{"formula": "CdNiF4", "sg": "Cmmm", "case": "(010) surface, 10.4 Å film", "xc": "LDA+U", "E_surf [J m⁻²]": 0.71}
{"formula": "Ni3InSnSe2", "sg": "R-3m", "case": "neutral Sn-on-In antisite, 28-atom cell", "xc": "HSE06", "electronic density of states near the Fermi level (within about 0.4 eV) [states/eV per atom]": 0.305}
{"formula": "Ni4Co4Fe", "sg": "I4/mmm, no. 139", "xc": "PBEsol+DMFT", "highest long-lived on-site d-electron moment in the paramagnetic (PM) phase [μB]": 2.245, "maximum short-time (τ = 0) d-shell moment [μB]": 2.599}
{"formula": "AlZnCuPd", "case": "(110) surface slab, approximately 11 Å thick, with Ga on the outermost Al sites", "xc": "HSEsol", "calculated band gap [eV]": 0.00}